First-principles data

Ni₃In₂Sb₂ (nickel indium antimonide) [C2/m], (001)-plane biaxial strain: +3% by LAK => calculated band gap 0.00 eV